Computed values

When the (100) surface of Mg5Zn2O7 (C2/m) (9.4 Å film) is calculated with PBE+D3, the electron affinity is 2.54 eV.
We ran HSE06 on Al1 As2 In3 Sb2 (Fmm2, No. 42) (remark: doubtful: it includes the strain energy of another functional's geometry) and found that its energy of mixing from In2AsSb and Al2AsSb in the P-4m2 structure is 2.339 meV/atom.